Simulation summary

We ran SevenNet-l3i5 (machine-learned potential) on Pb₂HfTiO₆ (space group No. 25) ((001) biaxial strain, ε = -2%) and found that its strain-induced change in total energy is 4.681 meV/atom and its mean in-plane stress (negative in compression) is -2.072 GPa.
When TaNbO₅ (space group No. 10) ((001) biaxial strain, ε = -0.75%) is calculated with PBEsol, the strain-induced change in total energy is 1.433 meV/atom and the mean in-plane stress (negative in compression) is -1.854 GPa.
We ran PET-MAD-S 1.6 (machine-learned potential) on baddeleyite-type NbNO (space group P21/c) (-3% uniaxial strain along [001]) and found that its strain-induced change in total energy is 12.20 meV/atom and its uniaxial stress (tension positive) is -11.90 GPa.
We ran PBEsol on MgCdSSe (space group No. 25) (+0.5% uniaxial strain parallel to [010]) and found that its strain-induced change in total energy is 0.074 meV/atom and its uniaxial stress (tension positive) is 0.229 GPa.
When WZ AlAs (-3.6% strain along [112̄0], no Poisson relaxation) is calculated with r2SCAN+D4, the strain-induced change in total energy is 13.86 meV/atom and the uniaxial stress (tension positive) is -5.588 GPa.
We ran PBEsol on Hf2Sn2SeS7 (space group P1) (+1% biaxial strain in the (001) plane) and found that its strain-induced change in total energy is 1.621 meV/atom and its mean in-plane stress (negative in compression) is 1.342 GPa.
We ran PBEsol on Cd₂Hg₃Se₂Te₃ (space group No. 44) ((001) biaxial strain, ε = -3%) and found that its strain-induced change in total energy is 7.883 meV/atom and its mean in-plane stress (negative in compression) is -1.284 GPa.
We ran rigid-ion Morse (force field) on GeSiO4 (space group Cmmm) (+1% biaxial strain in the (001) plane) and found that its strain-induced change in total energy is 2.486 meV/atom and its mean in-plane stress (negative in compression) is 4.391 GPa.
We ran SevenNet-l3i5 (machine-learned potential) on InGaO₃ (space group No. 161) (-0.8% uniaxial strain parallel to [112̄0]) and found that its strain-induced change in total energy is 0.459 meV/atom and its uniaxial stress (tension positive) is -1.603 GPa.
We ran PBEsol on TlGaPAs (space group No. 25) ((001) biaxial strain, ε∥ = +1.5%, ε⊥ = 0) and found that its strain-induced change in total energy is 4.367 meV/atom and its mean in-plane stress (negative in compression) is 1.912 GPa.
We ran LDA on Zn2GeSiN4 (space group P21) (+1% biaxial strain in the (001) plane) and found that its strain-induced change in total energy is 2.584 meV/atom and its mean in-plane stress (negative in compression) is 4.046 GPa.
When GaAlP₂ (space group No. 156) (+3% uniaxial strain parallel to [0001]) is calculated with GFN1-xTB (tight binding), the strain-induced change in total energy is 7.820 meV/atom and the uniaxial stress (tension positive) is 3.753 GPa.
When Ba2ZrTiO6 (space group Amm2) (-1% biaxial strain in the (100) plane) is calculated with PET-MAD-S 1.6+D3(BJ) (machine-learned potential), the strain-induced change in total energy is 2.317 meV/atom and the mean in-plane stress (negative in compression) is -2.702 GPa.
We ran GFN1-xTB (tight binding) on Ga₂Al₂P₃As (space group No. 8) (+0.5% uniaxial strain parallel to [001]) and found that its strain-induced change in total energy is 0.175 meV/atom and its uniaxial stress (tension positive) is 0.497 GPa.
We ran rev-vdW-DF2 on Ge₂As₂Te₅ (space group No. 164) (+3% uniaxial strain parallel to [112̄0]) and found that its strain-induced change in total energy is 5.143 meV/atom and its uniaxial stress (tension positive) is 1.980 GPa.
We ran PET-OMat-S (machine-learned potential) on Sr₂SiCO₆ (space group No. 155) ((0001) biaxial strain, ε = +3%) and found that its strain-induced change in total energy is 9.452 meV/atom and its mean in-plane stress (negative in compression) is 3.176 GPa.
When GeHf₃O₈ (space group No. 5) (+3.38% [001]/[010] shear strain) is calculated with PET-OMat-S (machine-learned potential), the strain-induced change in total energy is 1.945 meV/atom and the τ_shear is 0.681 GPa.
When W₄S₃Se₅ (space group No. 156) ((0001) biaxial strain, ε = +2%) is calculated with PET-MAD-S 1.6+D3(BJ) (machine-learned potential), the strain-induced change in total energy is 12.72 meV/atom and the mean in-plane stress (negative in compression) is 4.985 GPa.
When MgV₂O₄ (space group No. 141) ((001) biaxial strain, ε = +1%) is calculated with CHGNet 0.3.0 (machine-learned potential), the strain-induced change in total energy is 0.250 meV/atom and the mean in-plane stress (negative in compression) is 0.299 GPa.
When LiC (space group No. 71) ((100) biaxial strain, ε = -1.5%) is calculated with PET-OMAD-S (machine-learned potential), the strain-induced change in total energy is 2.430 meV/atom and the mean in-plane stress (negative in compression) is -2.318 GPa.
When Cd₄SeTe₃ (space group No. 160) ((101̄0) biaxial strain, ε = +3%) is calculated with bond-order (force field), the strain-induced change in total energy is 11.77 meV/atom and the mean in-plane stress (negative in compression) is 1.921 GPa.
When InGaMgO₄ (space group No. 160) (+1.2% [11̄00]/[0001] shear strain) is calculated with LDA, the strain-induced change in total energy is 0.360 meV/atom and the τ_shear is 0.850 GPa.
We ran SevenNet-0 (machine-learned potential) on Co₂GeSi (space group No. 4) ((001) biaxial strain, ε = -1%) and found that its strain-induced change in total energy is 1.858 meV/atom and its mean in-plane stress (negative in compression) is -2.572 GPa.
We ran r2SCAN on Ca2LaCP (space group P4mm) (-1.5% biaxial strain in the (001) plane) and found that its strain-induced change in total energy is 3.221 meV/atom and its mean in-plane stress (negative in compression) is -1.339 GPa.
We ran PBEsol on Pb₂TiSnO₆ (space group No. 25) ((001) biaxial strain, ε = +1.2%) and found that its strain-induced change in total energy is 2.725 meV/atom and its mean in-plane stress (negative in compression) is 2.878 GPa.
We ran SevenNet-l3i5 (machine-learned potential) on AuCuSnBi (space group No. 156) ((112̄0) biaxial strain, ε∥ = +2%, ε⊥ = 0) and found that its strain-induced change in total energy is 8.598 meV/atom and its mean in-plane stress (negative in compression) is 2.857 GPa.
We ran r2SCAN on In6NP3Sb2 (space group P3m1) (-0.8% uniaxial strain along [1-100]) and found that its strain-induced change in total energy is 0.326 meV/atom and its uniaxial stress (tension positive) is -0.491 GPa.
We ran PW91 on Si₂CN₄ (space group No. 41) ((001) biaxial strain, ε = -1.2%) and found that its strain-induced change in total energy is 3.126 meV/atom and its mean in-plane stress (negative in compression) is -2.912 GPa.
We ran PBE on 2H-Ge ((101̄0) biaxial strain, ε = +3.6%) and found that its strain-induced change in total energy is 26.14 meV/atom and its mean in-plane stress (negative in compression) is 4.455 GPa.
When Al₅P₂As₃ (space group No. 119) (-1% uniaxial strain parallel to [100]) is calculated with MACE-MPA-0 (machine-learned potential), the strain-induced change in total energy is 0.745 meV/atom and the uniaxial stress (tension positive) is -1.072 GPa.
We ran EAM (force field) on CoNi (space group No. 123) ((001) biaxial strain, ε = +0.75%) and found that its strain-induced change in total energy is 1.132 meV/atom and its mean in-plane stress (negative in compression) is 2.108 GPa.
We ran PBEsol on FeSeS (space group No. 31) ((100) biaxial strain, ε = -1.2%) and found that its strain-induced change in total energy is 4.729 meV/atom and its mean in-plane stress (negative in compression) is -4.219 GPa.